Computed values

At the PET-MAD-S 1.6 (machine-learned potential) level, Ag8Al3Ga [Cm] shows a S-wave velocity of the polycrystalline material of 1.474 km/s and a θD^el of 194.4 K. At the PET-OMat-S+D3(BJ) (machine-learned potential) level, a neutral As-on-S antisite in As2SSe2 [R-3m] (35-atom cell, from the pure elements) shows a formation energy of 1.11 eV.